DFT results

compound, case, theory, remark, mean nearest-neighbor distance of I [Å], displacement of I from the lattice site [Å], mean nearest-neighbor distance of the replaced atom in the undoped host [Å]
S-site-doped 2H-WS2 (P63/mmc) with an atomic ratio I/(S + I) of 1% (3.7×10²⁰ cm⁻³), "bulk layered material, dopants in the neutral charge state, periodically repeated, pristine-host r2SCAN+rVV10 cell parameters, 3m point symmetry at the dopant site", r2SCAN+rVV10, not checked against measurements, 2.754, 0.43, 2.409